Crystal & Space group & Case & Functional & Remark & Result \\
\hline
WSi2 & I4/mmm & interstitial V & optB86b-vdW on r²SCAN geometries & not checked against measurements; may not be converged with the cell's size & heat of solution of V from bulk vanadium 6.18 eV \\
dissociation of adsorbed SiH3SiH2 into adsorbed SiH3 and SiH2 on Si-terminated Mo3Si(110) with 5.9 preadsorbed O atoms per nm² & - & 1.35 nm² cell & RPBE//rev-vdW-DF2 & the layer rearranges into a higher form than its reference, and a lower one may exist; an adsorbate has partly split & activation energy from the adsorbed reactant 0.41 eV \\
Rh4 cluster adsorbed on the clean (-111) surface of monoclinic ZrO2 & - & lowest form found, unreacted with the surface & HSE06+D3(BJ)//r²SCAN+rVV10 & the same calculation in r2SCAN+rVV10 missed its lab check; rests on an intact structure that is metastable against reacting with the surface & Eb/n relative to isolated adatoms (positive = attractive) 0.81 eV \\
Al_Ga defect near the interface between amorphous HfO2 and the amorphous InGaZnO4 beneath it & - & 2.9 Å into the amorphous InGaZnO4 from interface 1 & HSE06 & one site in one model; shallow levels aren't counted & lowest-formation-energy charge state with the Fermi level at the valence band edge of amorphous InGaZnO4 2 e; equilibrium defect charge in the n-type limit, EF = EC of amorphous InGaZnO4 0.00 e \\
6-atom titanium cluster adsorbed on the α-cristobalite SiO2(101) surface bearing 2.4 trimethylsiloxy and 2.4 OH groups per nm² & - & lowest form found, unreacted with the surface & PBEsol & the same calculation in r2SCAN+rVV10 missed its lab check; may include a change of the surface itself; an atom lies within the surface; a much lower form may have been missed; rests on an intact structure that is metastable against reacting with the surface; the flat form may be barely stable, or a saddle; the heaped form may be barely stable, or a saddle; the flat form isn't level & E/atom above the bulk metal 2.31 eV; average binding energy per atom of the supported cluster, free-atom reference (positive = bound) 3.52 eV \\
breaking of the Si-Ge bond in a cluster model of SiGe, Si(GeH3)2(OH)-GeH3, on reaction with NH2O⁻ in the aqueous phase & - & 3 further explicit waters, etchant at 1 mol/L, associative path & LC-ωPBE-D3(BJ)/SMD//B3LYP-D4 & this method missed its lab check; ωB97M-V's barriers for Ge and SiGe are far above those from measured etch rates & free energy of activation ΔG_act (25 °C, max. rise from reactants or any prior minimum) 44.5 kJ/mol; lg(k/s⁻¹) per bond from Eyring theory at 25 °C and c(etchant) = 1 mol/L 5.0 \\
AlH2(acac)(a) → AlH2(a) + acac(a) on platinum(111) & - & acac: acetylacetonate & optB88-vdW//rev-vdW-DF2 & the same calculation in rev-vdW-DF2 missed its lab check; the path may rise further; only an estimate, as no saddle converged; further bonds break past the saddle & activation energy from the adsorbed reactant 0.11 eV; apparent activation energy relative to the gas-phase reactant -0.24 eV \\
scission of the Si–O bond of Si(CH2OH)(OH)2-OSiH3, a cluster model of a low-κ film or a silane monolayer, by HF together with H3O⁺ in water & - & 3 further explicit waters, etchant at 1 mol/L, its parts already together, associative path & PBE0-D3(BJ)/SMD//B3LYP-D4 & this method missed its lab check & free energy of activation ΔG_act (25 °C, max. rise from reactants or any prior minimum) 46.8 kJ/mol; log10 of the per-bond transition state theory rate in s⁻¹ at 25 °C with 1 M preformed etchant complex 4.6 \\